Computed values

Within GGA-PBEsol, monoclinic ordered Mg0.5Zn0.5Se [No. 8] (uniaxial [001] strain of -2.4%) is found to have a theoretical VBM–CBM gap of 1.69 eV.
Within rev-vdW-DF2, orthorhombic BaTeSe [No. 69] ((010)-plane biaxial strain: +1%) is found to have a theoretical VBM–CBM gap of 0.36 eV.